First-principles data

DD-PBE0 on HSE06 geometries gives a substitutional Re impurity at the Zn site (Re_{Zn}) in wurtzite zinc oxide (charge +3, spin 1, about C3v symmetry, nucleus: Re with 5 O at 1.86 to 2.10 Å, part of the defect and with the most spin) (remark: transition-metal guests' couplings missed their lab check; the orbital term is left out, and may be large) an anisotropic ¹⁸⁷Re hyperfine constant b (A∥ = a + 2b) of 114 MHz. rev-vdW-DF2 + harmonic transition-state theory gives inward diffusion of Si at the Pt(111) surface (2.1 Si atoms/nm², from its most stable site on the surface to that up to 2.15 Å deep) (remark: not checked against measurements; a lower route may have been missed; the saddle leads to a state with a displaced host atom) a log₁₀ rate constant (s⁻¹) at 200 °C of 2.6, a log₁₀ rate constant (s⁻¹) at 300 °C of 4.3 and a log₁₀ rate constant (s⁻¹) at 400 °C of 5.5. HSE06 gives a substitutional Hf impurity at the Ga site adjacent to H in an interstitial position (Hf_{Ga}–H_{i}) in monoclinic gallium oxide (lowest-energy configuration for each charge state) (remark: the pair may not be bound; not checked against measurements) a charge-state transition level (+2/0) referenced to the VBM of 3.85 eV, a dε(+2/0)/dP, referenced to the VBM of 2 meV/GPa and a pressure dependence of the (+2/0) level depth below E_C, d(E_C − E_T)/dP of 44 meV/GPa. RPBE//r²SCAN+rVV10 gives the etch step CH2F2(g) → CH2F (on 1 Ge) + F (on 1 Si) (CH2F2 breaking its C-F bond) on bare Si0.5Ge0.5(100) with buckled dimers (p(2×2)) (1.22 nm² surface cell) (remark: not checked against measurements; one random arrangement of the alloy) an adsorption energy ΔE_ads of the unreacted species (more negative = more strongly bound) of 0.18 eV and a reaction energy ΔE_r (product relative to isolated reactants) of -1.81 eV. transition-state theory on RPBE//r²SCAN+rVV10 predicts that the reaction NH3(g) + H* → NH2* + H2(g) (exchange with a surface group; the two bonds swap partners) at a surface Si atom on 4H-SiC(11-20) with an adlayer of H (1.07 nm² supercell) (remark: not checked against measurements) has a base-10 logarithm of the forward reaction rate (s⁻¹ per vacant site) for the gaseous reactant at 1 Torr and 1100 °C of -6.4, a base-10 logarithm of the forward reaction rate (s⁻¹ per vacant site) for the gaseous reactant at 1 Torr and 1350 °C of -4.9 and a base-10 logarithm of the forward reaction rate (s⁻¹ per vacant site) for the gaseous reactant at 1 Torr and 1600 °C of -3.7. r²SCAN+rVV10 predicts that one triplet O2 molecule in non-crystalline GeSe2 (lowest-energy interstitial site of one cell, centre 3.61 Å from the nearest pristine host atom, shortest contact with the host O···Se 3.49 Å, static configuration) (remark: a learned potential made the glass; the search can miss sites where the gas takes an electron or reacts) has a highest harmonic vibrational wavenumber of the guest in the rigid glass of 1610 1/cm, a 2nd highest harmonic frequency from the guest-only partial Hessian of 70 1/cm, an ω_harm of the guest (3rd highest mode, fixed host) of 60 1/cm, a harmonic wavenumber ν̃ of the 4th highest guest mode in a rigid glass matrix of 50 1/cm and a harmonic wavenumber ν̃ of the 5th highest guest mode in a rigid glass matrix of 40 1/cm. rev-vdW-DF2//r²SCAN+rVV10 gives AsH3 adsorbed on a bare GaAs(110) slab (molecular adsorption, coverage 0.74 nm⁻²) (remark: the same calculation in r2SCAN+rVV10 missed its lab check) a ΔE_ads (negative means binding) of -0.50 eV. LDA gives Sr4Hf3O10 (Ruddlesden-Popper) (P21/c film in (001) orientation, strained 0% along both in-plane directions) (remark: not checked against measurements; the Ruddlesden-Popper cell can't hold tilts that may lower it) a strain-induced energy change ΔE from the zero-stress state of 0.2 meV per formula unit and a ½(σ_11 + σ_22) in the film plane (positive when tensile) of 0.0 GPa. PBE0-D3(BJ)/SMD//B3LYP-D4 predicts that the oxidative attack of H2O2 on the Al–Sb bond of the Al(OH)2(H2O)–SbH2 cluster model of AlSb in water (3 additional explicit water molecules, 1 M etchant, stepwise oxidation, alternative to the lowest pathway found) (remark: this method missed its lab check; the metal has fewer neighbors than in many solids, so may react far more easily than its film; the metal may hold too few waters; ωB97M-V's barriers on metals are below measured ones) has an overall free-energy barrier ΔG‡ (25 °C, largest climb from the reactants or any earlier minimum) of 43.6 kJ/mol. DD-RSH-CAM gives a substitutional Li impurity at the Al site (Li_{Al}) in YAG (YAG) [Ia-3d] (Wyckoff 24d, CN = 4 (O), d_avg = 1.77 Å) a minimum Li–O interatomic distance in charge state +3 of 1.77 Å, an off-center distance of the Li dopant, charge state +3 of 1.48 Å, a minimum Li–O interatomic distance in charge state +2 of 1.74 Å, an off-center distance of the Li dopant, charge state +2 of 1.23 Å, a minimum Li–O interatomic distance in charge state +1 of 1.75 Å and an off-center distance of the Li dopant, charge state +1 of 0.75 Å. r²SCAN+rVV10//rev-vdW-DF2 gives SiBrI3 on the Si-terminated (110) surface of Mo5Si3 (remark: the same calculation in rev-vdW-DF2 missed its lab check) a binding energy to the surface (negative if bound) of -2.53 eV and an E_f (vs. HBr(g), SiH4(g), HI(g), H2(g)) of -5.37 eV. PBEsol on r²SCAN geometries predicts that Bi on Ta's site in TaN [P-62m] (the lowest of the inequivalent sites, rich limits set by the pure elements or spontaneous vacancies, ignoring other compounds) (remark: not checked against measurements; may not be converged with the cell's size) has a dissolution energy of Bi from bulk Bi (Ta-rich) of 5.03 eV and a dissolution energy of Bi from bulk Bi (N-rich) of 2.35 eV. LC-ωPBE-D3(BJ)/SMD//B3LYP-D4 gives the splitting of the Sn–N bond of SnF3-NHSn(OH)3 (a molecular model of the oxidised surface of tin nitride) on reaction with H3PO4 in water (pathway with the entering group first bound to the metal, at 1 M etchant with 3 more explicit waters) (remark: this method missed its lab check; the metal has fewer neighbors than in many solids, so may react far more easily than its film; the metal may hold too few waters; ωB97M-V's barriers on metals are below measured ones; forms with a further bridge, which can be much lower, were left out) an overall free-energy barrier ΔG‡ (25 °C, largest climb from the reactants or any earlier minimum) of 98.1 kJ/mol and a per-bond log10 TST rate (rate in s⁻¹) for 1 M etchant at T = 25 °C of -4.4. HSE06 gives a substitutional Rh impurity at the Ti site (Rh_{Ti}) in tetragonal strontium titanate [I4/mcm] (charge 0, spin 1/2, about C1 symmetry, nucleus: Ti with 6 O at 1.87 to 2.04 Å, 3.95 Å from the atom with the most spin) (remark: some of the distortion may be the host's own) a Voronoi spin population of the atom of -0.003 electrons, an integrated p spin density inside the atomic PAW sphere of -0.001 electrons and an atomic d spin population ρ_d (PAW sphere) of -0.003 electrons. harmonic transition-state theory on RPBE//rev-vdW-DF2 predicts that the reaction Rh(C2H4)2(Cp)* → Rh(C2H4)2* + (Cp)* on Rh(111) precovered with 7.6 CO per nm² (1.57 nm² cell) (remark: DFT didn't follow the whole path; may be too fast, as any rise to the separated fragments isn't counted; the reactant is unbound in this method, so this means little) has a log10 of the forward rate coefficient in s⁻¹ at 200 °C of 6.6, a log10 of the forward rate coefficient in s⁻¹ at 300 °C of 7.6 and a log10 of the forward rate coefficient in s⁻¹ at 400 °C of 8.3. HSE06 gives C_O + F near the interface of amorphous HfO2 on amorphous In2O3 (z = 2.3 Å into amorphous In2O3, with z = 0 at interface 1) (remark: one site in one model; its depth differs with its charge) a net spin magnetic moment in charge state +3 of 0.00 μB. B3LYP-D4/C-PCM predicts that the aqueous oxidation of the Si-Si bond of Si(NH2)3-SiH3 (a cluster model of silicon-rich nitride) by peracetic acid (stepwise oxidative pathway, 1 M etchant, 3 added explicit waters) (remark: this method missed its lab check) has a Gibbs free energy increase at 25 °C between the two points that define the ωB97M-V barrier of 31.9 kJ/mol. HSE06 predicts that an O vacancy with added H and OH near the interface of SiO2 on Si(001) (model 2) (0.8 Å into the Si from interface 1) (remark: one site in one model; its rebonding leaves an atom further out short of a bond) has a net spin magnetic moment in charge state -1 of 1 μB and a Hirshfeld spin moment of the Si atom carrying the most spin, charge state -1 of 0.52 μB. r²SCAN predicts that P_{i} migration in cubic cuprous oxide [Pn-3m] (path: the lowest for long-range travel, charge +1) (remark: not checked against measurements) has a diffusion barrier of 1.44 eV. rev-vdW-DF2//r²SCAN+rVV10 predicts that SiMe3(NHSiMe3) adsorbed on hydroxylated monoclinic HfO2(001), with 7.6 bridging OH per nm² (molecular adsorption, coverage 0.95 nm⁻²) (remark: not checked against measurements) has a ΔE_ads (negative means binding) of -0.85 eV. r²SCAN on r²SCAN+rVV10 geometries gives WSe2 (2H polytype, P63/mmc) containing 6.7×10²⁰ Sb atoms per cm³ on 2.08% of its Se lattice sites (neutral dopants periodically arranged in the layered bulk, cell fixed to the undoped r2SCAN+rVV10 one, spin-orbit interaction omitted) (remark: not checked against measurements) an E_c(0.25 of K→H) − E_CBM in the undoped host of 0.255 eV, a doping-induced change in the separation from the CB minimum of the conduction valley at 0.25 of the way from K to H of 0.018 eV, a depth of the valence valley at K below the valence band edge in the undoped host of 0.225 eV and a change upon doping in how far the K valence valley lies below the VBM of -0.091 eV. HSE06 gives a substitutional Ba impurity at the Ga site (Ba_{Ga}) in luzonite Ga0.75Al0.25As [P-43m] (atomically ordered alloy, each species in equilibrium with its pure elemental phase) (remark: not checked against measurements) a ΔH_f (E_F = E_VBM + E_g/2) of 1.68 eV, a lowest-formation-energy charge state at midgap of -1 e, a formation energy in the +1 charge state with the Fermi level at the valence band maximum of 1.63 eV, a formation energy in the 0 charge state with the Fermi level at the valence band maximum of 1.85 eV and a formation energy in the -1 charge state with the Fermi level at the valence band maximum of 2.51 eV. HSE06 gives a substitutional Ge impurity at the Y site adjacent to a substitutional N impurity at the O site (Ge_{Y}–N_{O}) in bixbyite yttrium oxide (charge +3, spin 1/2, on the Y site with 6 O at a mean 2.28 Å, about C1 symmetry, nucleus: Ge with 4 O at 1.85 to 1.94 Å and 1 N at 1.90 Å, part of the defect, 1.9 Å from the atom with the most spin) a C_Q(⁷³Ge) of -10.9 MHz, an electric field gradient asymmetry parameter of 0.42, a Voronoi spin population of the atom of -0.005 electrons, a PAW-sphere s spin population of the atom of -0.007 electrons, an integrated p spin density inside the atomic PAW sphere of -0.009 electrons and an atomic d spin population ρ_d (PAW sphere) of 0.003 electrons. rev-vdW-DF2 predicts that HCOOH* to HCO* + OH* conversion on an acac-precovered Ir(111) surface (1.9 acac per nm²) (1.61 nm² cell, acac: acetylacetonate) (remark: this method missed its lab check on clean surfaces' barriers; the clean surface's cell may differ in width) has a ΔE_a,app (covered − clean), with gas-phase reference states of -0.10 eV.